bare Mo(110) surface, reaction [C5H7O2]* + Ru(tmm)(CO)3 → [C5H7O2]Ru(tmm)(CO)2* + CO (Ru(tmm)(CO)3 = tricarbonyl(trimethylenemethane)ruthenium) at a full inhibitor layer of acetylacetone (enol) (bound by Hacac → C5H7O2* + ½ H2; 3.3 per nm²), 1.54 nm² cell by rev-vdW-DF2//r²SCAN+rVV10 (remark: not checked against measurements) => ΔE_rxn (separated reactants → adsorbed products) 2.31 eV, reaction energy between isolated reactants and isolated products 2.33 eV
surface reaction CH₃NH_ads → CH₃_ads + NH_ads over Ru(101̄1) by optB88-vdW//rev-vdW-DF2 (remark: not checked against measurements) => reaction energy E_rxn, non-interacting separate adsorbates -0.83 eV